Simulation summary

| compound | symmetry | functional | remark | ΔE$_{mix}$ vs. I4/mmm Ta$_2$Rh$_2$In and I4/mmm Nb$_2$Rh$_2$In [meV/atom] |
|---|---|---|---|---|
| In2 Nb1 Rh4 Ta3 | Amm2 | DFT-LDA | doubtful: it includes the strain energy of another functional's geometry | 1.911 |